Simulation summary

Crystal; Space group; System; Theory; Remark; Result
hydroxylated m-HfO2(001) with 7.6 bridging OH/nm²; -; "band of the bend of OH bonded to two Hf (the 3rd highest in wavenumber of 3 such; 3 modes per cell) at the reacting site before the step O-H* + HfCl4 → O-HfCl3* + HCl, 1.1 nm² cell"; rev-vdW-DF2; "such values missed their lab check in r2SCAN+rVV10; less sure, as it couples to atoms that were held"; intensity-weighted mean harmonic frequency 628 1/cm
gaseous SbBr3⁻; -; doublet, anion of: antimony tribromide; ωB97X-D3(BJ); -; "ω_1 (harmonic, 6 modes in ascending order) 27 1/cm; ω_2 (harmonic, 6 modes in ascending order) 56 1/cm; ω_3 (harmonic, 6 modes in ascending order) 83 1/cm; ω_4 (harmonic, 6 modes in ascending order) 154 1/cm; ω_5 (harmonic, 6 modes in ascending order) 165 1/cm; ω_6 (harmonic, 6 modes in ascending order) 253 1/cm"
otherwise clean GaN(10-10); -; "band of the antisymmetric Ga-N stretch of NH bonded to three Ga (mixed with the skeletal bend at NH bonded to three Ga; one mode per cell) at the reacting site before the step H* + H* → H2(g) (at two bonded surface atoms (Ga-H and N-H)), 1.3 nm² cell"; DFT-PBEsol; less sure, as it couples to atoms that were held; harmonic vibrational wavenumber ν̃ 520 1/cm
hydroxylated α-Al2O3(0001) surface with 15.3 bridging OH groups per nm²; -; "band of the rock of CH3 bonded to C (the higher in wavenumber of 2 such; 3 modes per cell) at the reacting site after the step O-H* + Hf(MeCp)2Me(OMe) → O-Hf(MeCp)2(OMe)* + CH4, 1.4 nm² cell"; rev-vdW-DF2; "such values missed their lab check in r2SCAN+rVV10; the product may have lower forms"; intensity-weighted mean harmonic frequency 1009 1/cm
4H-carborundum; -; C-Si pair (CSi–SiC), 4H polytype, charge 0, Cs symmetry, local vibrational mode: the 2nd highest of 4, mostly of atoms other than the defect's C and Si, in a phonon gap; PBEsol at r²SCAN's lattice; its lab check passed, but had no case like this; ω_harm 723 1/cm
α-cristobalite SiO2(101) with 4.9 single silanols per nm²; -; "band of the skeletal bend at C bonded to Mo and O (mixed with the skeletal bend at Mo bonded to five C and O; antisymmetric Mo-C stretch of C bonded to Mo and O; the 4th highest in wavenumber of 4 such; 5 modes per cell) at the reacting site after the step Mo(CO)6 → Mo(CO)5* + CO, 1.6 nm² cell"; rev-vdW-DF2; "such values missed their lab check in r2SCAN+rVV10; the product may have lower forms; less sure, as it couples to atoms that were held"; intensity-weighted mean harmonic frequency 367 1/cm
diamond cubic Si; Fd-3m; Se on Si's site next to interstitial O, charge +2, Cs symmetry, local vibrational mode: the highest of 2, an asymmetric Si-O-Si stretch; PBEsol at r²SCAN's lattice; -; harmonic wavenumber for a supercell of 64 lattice sites with single-k-point sampling 1086 1/cm
gaseous Mo(O)HCl; -; name: chlorohydridooxomolybdenum; ωB97X-D3(BJ); -; "ω_1 (harmonic, 6 modes in ascending order) 172 1/cm; ω_2 (harmonic, 6 modes in ascending order) 210 1/cm; ω_3 (harmonic, 6 modes in ascending order) 406 1/cm; ω_4 (harmonic, 6 modes in ascending order) 644 1/cm; ω_5 (harmonic, 6 modes in ascending order) 1107 1/cm; ω_6 (harmonic, 6 modes in ascending order) 1896 1/cm"
gaseous CH3; -; name: methyl radical; ωB97X-D3(BJ); -; "ω_1 (harmonic, 6 modes in ascending order) 524 1/cm; ω_2 (harmonic, 6 modes in ascending order) 1414 1/cm; ω_3 (harmonic, 6 modes in ascending order) 1414 1/cm; ω_4 (harmonic, 6 modes in ascending order) 3134 1/cm; ω_5 (harmonic, 6 modes in ascending order) 3313 1/cm; ω_6 (harmonic, 6 modes in ascending order) 3313 1/cm"
gaseous GaBr3; -; name: gallium tribromide; ωB97X-D3(BJ); -; "ω_1 (harmonic, 6 modes in ascending order) 83 1/cm; ω_2 (harmonic, 6 modes in ascending order) 83 1/cm; ω_3 (harmonic, 6 modes in ascending order) 114 1/cm; ω_4 (harmonic, 6 modes in ascending order) 240 1/cm; ω_5 (harmonic, 6 modes in ascending order) 368 1/cm; ω_6 (harmonic, 6 modes in ascending order) 369 1/cm"
diamond-cubic germanium; -; S-O pair (S_Ge–O_i), at the measured lattice, charge 0, C1 symmetry, local vibrational mode: the highest of 4, an asymmetric Ge-O-Ge stretch; hybrid DFT (HSE06); -; harmonic wavenumber for a supercell of 64 lattice sites with single-k-point sampling 860 1/cm
Ru(0001) with no preadsorbed species; -; band of the antisymmetric Ru-O stretch of O bonded to three Ru (4 modes per cell) at the reacting site after the step O2 → O* + O* (O2 dissociates at its O-O bond), 1.0 nm² cell; DFT-PBEsol; "such values missed their lab check in r2SCAN+rVV10; the product may have lower forms"; intensity-weighted mean harmonic frequency 426 1/cm
β-Si3N4(0001) with 6.0 NH2 and 6.0 NH per nm²; -; "band of the Si-N stretch of NH2 bonded to Hf and Si (mixed with the motion of the slab's own bonds; 4 modes per cell) at the reacting site after the step N-H* + Hf(OMe)4 → N-Hf(OMe)3* + MeOH, 1.5 nm² cell"; r²SCAN+rVV10; "such values missed their lab check in r2SCAN+rVV10; the product may have lower forms"; "intensity-weighted mean harmonic frequency 822 1/cm; harmonic wavenumber after deuteration (H → D) 801 1/cm"
bare AlN(10-10); -; band of the antisymmetric C-H stretch of CH3 bonded to Al and Si (one mode per cell) at the reacting site after the step SiMe3(NMe2) → SiMe3* + NMe2*, 0.9 nm² cell; rev-vdW-DF2; the product may have lower forms; harmonic vibrational wavenumber ν̃ 2919 1/cm
gaseous CaBr2⁺; -; doublet, cation of: calcium dibromide; ωB97X-D3(BJ); -; "ω_1 (harmonic, 3 modes in ascending order) 152 1/cm; ω_2 (harmonic, 3 modes in ascending order) 216 1/cm; ω_3 (harmonic, 3 modes in ascending order) 324 1/cm"
magnesium monoxide (MgO); Fm-3m; B-B pair (BMg–BMg), charge 0, C2 symmetry, local vibrational mode: the 6th highest of 6; DFT (r2SCAN); "its lab check passed, but had no case like this; the structure may be metastable in r2SCAN; may lie within the host's longitudinal optical band"; "ω_harm 719 1/cm; harmonic frequency with both ¹¹B atoms of the defect replaced by ¹⁰B 737 1/cm; ω_harm (¹⁶O→¹⁸O, one O at 1.49 Å from defect B) 716 1/cm"